| formula | symmetry | functional | optical dielectric constant (real part, 633 nm) | optical dielectric constant (imaginary part, 633 nm) |
|---|---|---|---|---|
| Ca₃PdSi₃ | No. 63 | r2SCAN | 1.6 | 16 |